Calculated properties

Within HSE06 on r²SCAN geometries, a Ga atom (bonded to 4 O; 2.62 Å from the defect) at interstitial H (charge -1; as a hydroxyl; nearest metals Zn at 2.4 Å, Ga at 2.6 Å, In at 2.6 Å, In at 2.9 Å and Zn at 3.2 Å) in am-InGaZnO4 (remark: such values missed their lab check; a learned potential made the glass; it may ionize in a larger cell; metals trap two of the electrons, and in HSE06 such forms are almost never as stable as charge +1; includes a lasting rearrangement of the glass) is found to have a ⁷¹Ga NMR quadrupolar coupling parameter C_Q of -16.8 MHz.